At the r2SCAN meta-GGA level, MgCoCu2B (space group P4/mmm) shows an average DOS within approximately ±0.2 eV of the Fermi level of 0.556 states/eV per atom.
According to r²SCAN+rVV10, LuPtC2 (space group P4/nmm) has an average DOS within approximately ±0.2 eV of the Fermi level of 0.239 states/eV per atom.
According to GGA-PBEsol, rhombohedral In₄Se₃ (space group R3̄m) (on the lattice of Bi4Se3) has an average DOS within approximately ±0.2 eV of the Fermi level of 0.394 states/eV per atom.
At the HSE06 hybrid DFT level, EuMg2La (space group Fm-3m) shows an average DOS within approximately ±0.2 eV of the Fermi level of 0.681 states/eV per atom, a spin polarization P close to the Fermi level of 8.38 % and a maximum site-projected spin moment of 6.754 μB.
According to r²SCAN+SOC, orthorhombic AlY₂Si (space group Amm2) has an average DOS within approximately ±0.2 eV of the Fermi level of 0.616 states/eV per atom and an average Fermi velocity of 3.384 10⁵ m/s.
According to mBEEF, tetragonal Ga₂AuRh₂MnTi₂ (space group P4̄m2) has an average DOS within approximately ±0.2 eV of the Fermi level of 0.405 states/eV per atom.
According to GGA-PBEsol, MAX-phase InZr₂N (-0.5% uniaxial strain along [0001]) has an average DOS within approximately ±0.2 eV of the Fermi level of 0.411 states/eV per atom, an E_strained − E_unstrained of 0.198 meV/atom and a σ (uniaxial, tension positive) of -0.852 GPa.
At the PBEsol+SOC level, URhSn5 (space group P4/mmm) shows an average DOS within approximately ±0.2 eV of the Fermi level of 1.175 states/eV per atom, a maximum site-projected spin moment of 1.700 μB and a largest orbital moment magnitude on any atom of 2.155 μB.